Calculated properties

compound & case & theory & remark & simultaneous adsorption energy of both reactant molecules (below zero when bound) [eV] & overall reaction energy (isolated reactants to isolated products) [eV] & adsorbed product complex energy with respect to the isolated reactants [eV] \\
\hline
bare α-quartz SiO2(0001), closed by siloxane bridges & etch step (*O)2SiF2 + HF(g) + HF(g) → (*O)SiF3 + *OH + HF(g) (HF breaking the Si-O back bond, with a second HF as the proton's relay; once the site has reacted with 2 HF), 1.44 nm² cell & HSE06-D3(BJ)//r²SCAN+rVV10 with a ωB97M-V cluster correction & not checked against measurements & -0.71 & -0.27 & -0.60 \\